[DFT-r2SCAN] HfNTe (R-3m, #166): calculated density = 8.47 g/cm3, signed distance to the hull of all other phases (positive above) = 36 meV/atom, cohesive energy = 5.81 eV per atom, density of states at the Fermi energy = 0.38 per eV per atom
[DFT-r2SCAN] Mg3BN3 (P6_3/mmc, #194): calculated density = 2.42 g/cm3, signed distance to the hull of all other phases (positive above) = 12 meV/atom, cohesive energy = 4.71 eV per atom; vs expt.: density = 2.39 g/cm³ (hexagonal, Mg3BN3(I), low-pressure phase)
[r2SCAN+U] KVO2 (C2/m, #12): calculated density = 4.10 g/cm3, signed distance to the hull of all other phases (positive above) = 34 meV/atom
[DFT-r2SCAN] HgPtO2 (P2_1/c, #14): calculated density = 11.85 g/cm3, signed distance to the hull of all other phases (positive above) = 62 meV/atom, cohesive energy = 3.43 eV per atom